Computed values

r²SCAN run on LuInN2 (P3m1) finished: total magnetic moment per atom = 0.00 μB/atom
r²SCAN run on Ti3Mo3Ga2 (R32) (remark: the magnetic order is undecided) finished: total magnetic moment per atom = 0.06 μB/atom
r2SCAN+D4 run on Bi2Ge4Se7 (P-3) finished: total magnetic moment per atom = 0.00 μB/atom
r²SCAN run on La2YC2 (P-3m1) finished: total magnetic moment per atom = 0.00 μB/atom
r²SCAN run on V3B4 (#137) finished: total magnetic moment per atom = 0.00 μB/atom
r²SCAN run on PrPd4Te2 (#136) (remark: 4f moments left out) finished: total magnetic moment per atom = 0.00 μB/atom
r2SCAN+rVV10 run on Ge4S5 (#71) finished: total magnetic moment per atom = 0.00 μB/atom
r2SCAN+rVV10 run on CdGaAsS (#31) finished: total magnetic moment per atom = 0.00 μB/atom
HSE run on LaBO3 (Pnma) finished: total magnetic moment per atom = 0.00 μB/atom
HSE run on HgBeSe2 (I-42d) finished: total magnetic moment per atom = 0.00 μB/atom
r2SCAN+U run on ZnNi4O5 (#87) finished: total magnetic moment per atom = 0.00 μB/atom
GGA-PBEsol run on YScSe2 (#166) finished: total magnetic moment per atom = 0.00 μB/atom
r²SCAN run on ZrTi5N6 (#12) finished: total magnetic moment per atom = 0.00 μB/atom
r2SCANh run on LaHgGaTiO6 (#7) finished: total magnetic moment per atom = 0.00 μB/atom
r2SCANh run on CdGaAlSiAs4 (#82) finished: total magnetic moment per atom = 0.00 μB/atom
GGA-PBEsol run on Ba4Sn3SbO12 (#229) finished: total magnetic moment per atom = 0.00 μB/atom
r2SCAN+rVV10 run on lithium gallium telluride (LiGaTe2) (#33) finished: total magnetic moment per atom = 0.00 μB/atom
HSE run on titania (TiO2) (#162) finished: total magnetic moment per atom = 0.00 μB/atom
r²SCAN run on NaMgBi (#61) finished: total magnetic moment per atom = 0.00 μB/atom
GGA-PBEsol run on Tb2Al (#140) (remark: 4f moments left out) finished: total magnetic moment per atom = 0.00 μB/atom
r²SCAN run on Gd3Y5O12 (P1) (remark: the magnetic order is undecided) finished: total magnetic moment per atom = 0.35 μB/atom
r²SCAN run on ZnAl3SiN5 (#17) finished: total magnetic moment per atom = 0.00 μB/atom
r2SCAN+U run on Zn4MoO5 (P42/mmc) finished: total magnetic moment per atom = 0.00 μB/atom
r2SCAN+U run on CuPd4O5 (#40) finished: total magnetic moment per atom = 0.00 μB/atom